Methoxo(methyl)bis(methylcyclopentadienyl)hafnium adsorbed on a full inhibitor layer of ethanol (bound by EtOH + OH* → C2H5O* + H2O; 5.9 per nm²) on amorphous HfO2 surface bearing 6.7 OH groups per nm² (1.19 nm² cell) was studied in ωB97M-V//r2SCAN+rVV10 (remark: not checked against measurements; one patch of a glass that a learned potential made), where its ΔE_ads for the molecularly adsorbed state (negative = stable) equals -1.02 eV.